Computed values

| compound | system | method | atoms-in-molecules (AIM) charge on C in the ground state [e] | Bader atomic charge q(C) in the core-hole final state, hole charge counted [e] | gain in QTAIM electron population of the adsorbate due to the core hole (exaggerates the charge transfer) | difference between the highest and lowest initial-state C 1s shifts of like atoms [eV] |
|---|---|---|---|---|---|---|
| hydroxylated m-HfO₂(1̄11) slab with 2.3 singly coordinated and 2.3 bridge-bonded OH groups per nm² of surface | C atom (bonded to H, 2 C and Hf; one of 8 alike) of intact adsorbed Hf(MeCp)2Me(OMe), adsorbate coverage of 0.76 per nm² | r2SCAN on r2SCAN+rVV10 geometries | -0.17 | -1.26 | 0.11 | 0.37 |